PBE0 run on AuO (gold oxide) (P2_1/c) finished: calculated maximum gap around the Fermi energy = 1.598 eV, calculated occupied-unoccupied gap = 1.598 eV
MACE-MPA-0 (machine-learned potential) run on Co3Ag2Cu2 intermetallic (R3m) finished: bulk modulus = 132 GPa
mBEEF run on HgZnS2 (mercury zinc sulfide) (R3m), (11-20) facet, d_slab = 5.9 Å (remark: doubtful: it includes the strain energy of another functional's geometry) finished: surface formation energy = 0.28 J m⁻²
DFT (r2SCAN) run on Y2Pt4InAl (P-3m1) finished: E_form = -1.16 eV/atom
HSE06+D3(BJ) run on PdSnSe4 (palladium tin selenide) (P2/m) finished: calculated energy band gap = 0.00 eV
DFT-PBEsol run on Ba2TaRuO6 (barium tantalum ruthenium oxide) (P4/mmm) finished: electronic DOS in a window of about ±0.4 eV centered on the Fermi energy = 0.278 states/eV per atom, largest local magnetic moment (spin contribution) = 0.000 Bohr magnetons
r²SCAN+SOC run on CsIBr2 (R-3m), (11-20) facet, d_slab = 12.8 Å finished: E_vac − E_VBM = 6.00 eV
hybrid DFT (HSE06) run on C11b Cr2Al (I4/mmm), Mo substituting for Cr, 25% Mo finished: electronic DOS in a window of about ±0.4 eV centered on the Fermi energy = 0.464 states/eV per atom
DFT-PBEsol run on SrPdSb (strontium palladium antimonide) (I4_1md) finished: electronic DOS in a window of about ±0.2 eV centered on the Fermi energy = 0.401 states/eV per atom, shear modulus (VRH average) = 24.57 GPa, Young's modulus (Voigt–Reuss–Hill average) = 65.50 GPa, elastic constant C11 = 87.23 GPa, elastic constant C12 = 39.03 GPa, elastic constant C13 = 58.03 GPa
PET-OMat-S (machine-learned potential) run on MgIn2CuAl3Ge2 (Amm2) finished: shear sound speed (polycrystalline) = 1.939 km/s, ΘD (elastic) = 242.2 K
DFT (r2SCAN) run on Ca2Rh4InGa3 intermetallic (P-4m2), neutral Rh-on-Ga antisite (Rh_Ga) (5-fold site), 30-atom simulation cell, with respect to the elemental phases (remark: doubtful) finished: defect formation energy = 2.49 eV
SCAN+rVV10 run on BaCrS2 (barium chromium sulfide) (P4/nmm), Cu substitutional on Cr (Cu_Cr), 1 in every 8 substituted finished: M_tot per cell = 3.066 Bohr magnetons, largest local magnetic moment (spin contribution) = 3.531 Bohr magnetons
HISS run on CaTi2Ir3 intermetallic (P4/mmm), neutral Ir self-interstitial (Ir_i), 54-atom supercell (remark: doubtful) finished: electronic DOS in a window of about ±0.4 eV centered on the Fermi energy = 0.306 states/eV per atom
DFT-PBEsol run on Ta6CoSn2 intermetallic (P31m) finished: electronic DOS in a window of about ±0.4 eV centered on the Fermi energy = 0.661 states/eV per atom
DFT-PBEsol run on Hf2CrN3 (hafnium chromium nitride) (P-3m1), Co substitutional on Cr (Co_Cr), 1 in every 8 substituted finished: electronic DOS in a window of about ±0.4 eV centered on the Fermi energy = 0.264 states/eV per atom, spin polarization near EF = -34.34 %, M_tot per cell = 15.98 Bohr magnetons, largest local magnetic moment (spin contribution) = 2.016 Bohr magnetons
DFT-PBEsol run on Pb8STe7 (P-1), In substitutional on Pb (In_Pb) (site 2 of 4), 1 in every 16 substituted finished: substitution energy = 0.43 eV
hybrid DFT (HSE06) run on PdPt3Ni6 intermetallic (Pm) (remark: doubtful: it includes the strain energy of another functional's geometry) finished: E_form = -0.29 eV/atom
DFT (r2SCAN) run on ScHfAu4 intermetallic (P4/mmm), (110) facet, d_slab = 5.0 Å finished: surface formation energy = 1.22 J m⁻²
SCAN run on TaMoC2 (tantalum molybdenum carbide) (P-6), neutral Ta vacancy (V_Ta) (site 2 of 3), 36-atom supercell finished: electronic DOS in a window of about ±0.4 eV centered on the Fermi energy = 0.361 states/eV per atom
BEEF-vdW run on Sc6C2Bi3 (I4/mmm) (remark: doubtful: it includes the strain energy of another functional's geometry) finished: E_form = -0.61 eV/atom
DFT (r2SCAN) run on MgZr5In6 intermetallic (P-1), neutral In self-interstitial (In_i), 24-atom supercell finished: maximum host-atom displacement = 2.309 Å
LAK run on SnSi3CGe3 (Pmm2), neutral Ge-on-Sn antisite (Ge_Sn), 32-atom supercell finished: electronic DOS in a window of about ±0.4 eV centered on the Fermi energy = 0.093 states/eV per atom
hybrid DFT (HSE06) run on Ti6CuZn (P4/mmm), Ag substituting for Cu, 1 in 4 finished: electronic DOS in a window of about ±0.4 eV centered on the Fermi energy = 0.901 states/eV per atom
PBEsol+DMFT run on Sr2FeNiO6 (strontium iron nickel oxide) (Fm-3m), Cu substitutional on Fe (Cu_Fe), 1 in every 4 substituted finished: largest lasting magnetic moment of any d shell in the paramagnetic regime = 3.179 Bohr magnetons, maximum instantaneous local moment of a d shell = 3.405 Bohr magnetons
r²SCAN+D3(BJ)+SOC run on La4AgAu3Si4 (lanthanum silver gold silicide) (Imm2) finished: calculated energy band gap = 0.00 eV
hybrid DFT (HSE06) run on YSc4InN6 (yttrium scandium indium nitride) (Pm) finished: calculated maximum gap around the Fermi energy = 1.566 eV, calculated occupied-unoccupied gap = 1.566 eV
optB88-vdW run on RhPt3Al4 (R3) finished: electronic DOS in a window of about ±0.4 eV centered on the Fermi energy = 0.405 states/eV per atom
BLYP+D3(BJ) run on RbCa2Cl5 (rubidium calcium chloride) (Immm), (100) facet, d_slab = 6.3 Å finished: conduction band minimum below the vacuum level = 1.72 eV
r²SCAN+rVV10+SOC run on CoSe (cobalt selenide) (P-3m1), P substitutional on Se (P_Se), 1 in every 18 substituted finished: electronic DOS in a window of about ±0.4 eV centered on the Fermi energy = 0.920 states/eV per atom
hybrid DFT (HSE06) run on Ti2V3W intermetallic (R-3m) finished: electronic DOS in a window of about ±0.4 eV centered on the Fermi energy = 1.263 states/eV per atom
PET-OMat-S (machine-learned potential) run on LaTiAlGe2 (lanthanum titanium aluminum germanide) (I-4m2), (100) facet, d_slab = 4.1 Å finished: surface formation energy = 1.20 J m⁻²
hybrid DFT (HSE06) run on Ba2MgH6 (barium magnesium hydride) (Fm-3m) finished: E_form = -0.50 eV/atom